Calculated properties

Crystal  Symmetry  Functional  Result
Sc3CdC  Pm-3m, #221  DFT-r2SCAN  E_form -0.6 eV/atom
KBa2NbS4F2  P-1  DD-r2SCANH with spin-orbit coupling  calculated band gap 4.3 eV
Li2HgBr4  Pc, #7  DFT-PBEsol  max. thickness-shear k² 10.8 %; maximum effective transverse piezoelectric coefficient e31,f 0.26 C/m²; maximum energy harvesting figure of merit e31,f²/ε 1.1 GPa
Hg2SbF7  C2, #5  r2SCAN+D4  volume 18 Å3/atom